Calculated properties

DFT-HSE06 run on Gd3AlO (space group P-4m2) finished: theoretical band gap = 0.0 eV